Calculated properties

When an O atom (bonded to 1 Ga and 2 Zn; 2.88 Å from the defect) at an O vacancy (charge 0; the missing O was bonded to 1 Ga and 2 Zn; nearest metals Zn at 1.7 Å, Ga at 1.9 Å, Zn at 2.5 Å, Zn at 3.3 Å and Ga at 3.8 Å) in low-density a-InGaZnO4 model with ρ = 5.53 g·cm⁻³ is calculated with r²SCAN (remark: such values missed their lab check; a learned potential made the glass; it may ionize in a larger cell), the ¹⁷O quadrupole coupling C_Q (eQV_zz/h) is 4.59 MHz and the electric-field-gradient (EFG) asymmetry η is 0.55.